GaSCl (#31) by r²SCAN + spin-orbit coupling -> r2SCAN gap with SOC 3.62 eV
Au3RhSc4 (#47) by r²SCAN -> elastic stiffness constant C11 161 GPa, elastic stiffness constant C12 103 GPa, elastic stiffness constant C13 105 GPa, elastic stiffness constant C22 181 GPa, elastic stiffness constant C23 81.0 GPa, elastic stiffness constant C33 182 GPa
TaSeAt (#216) by HSE -> maximum magnitude of the atomic-sphere moment μ(Ta) 0.29 μ_B
Pt3PdSi4 (#6) by r²SCAN -> mean atomic volume 15.0 Å3/atom